* tetragonal Cu6TaNbTe8 in P-4m2: r²SCAN W_adh with Ag(111) (DFT, r²SCAN) 0.60 J/m^2, interfacial energy with Ag(111) (r2SCAN) 0.71 J/m^2, Wad/W_coh with Ag(111) (r2SCAN) 0.33
* R3m BaTiO3(11-20) on Fd-3m Y2Ti2O7(110), fit 2: r2SCAN+rVV10 work of separation 1.30 J/m^2, shortest distance across the interface 1.79 Å, interface dipole (ID) 0.0349 eV